{"formula": "InZn3AgS5", "sg": "P1", "case": "temperature: 300, mass of: Ag, mass: 63.5", "xc": "Boltzmann equation in r²SCAN, with Ag's mass set to 63.5", "share of the lattice thermal conductivity that is tunnelling between modes at 300 K by the Boltzmann equation in r2SCAN, with one element's mass changed [%]": 3.07, "share of the heat-carrying phonons' scattering that is by four-phonon collisions at 300 K by the Boltzmann equation in r2SCAN, with one element's mass changed [%]": 24.3, "free path beyond which half of the heat is carried at 300 K by the Boltzmann equation in r2SCAN, with one element's mass changed [nm]": 224.5, "lattice thermal conductivity along a at 300 K by the Boltzmann equation in r2SCAN, with one element's mass changed [W/(m K)]": 6.45, "lattice thermal conductivity along b at 300 K by the Boltzmann equation in r2SCAN, with one element's mass changed [W/(m K)]": 5.96, "lattice thermal conductivity along c at 300 K by the Boltzmann equation in r2SCAN, with one element's mass changed [W/(m K)]": 5.82}